Simulation summary

Calculations on WRhPt (No. 44) with r2SCAN+SOC (remark: doubtful: it includes the strain energy of another functional's geometry) yield a formation energy of -0.3 eV per atom.

Calculations on the (010) surface of Rh6CuAl5 (Cmmm) (18.8 Å film) with r2SCAN+D3(BJ)-ATM yield a work function of 4.9 eV.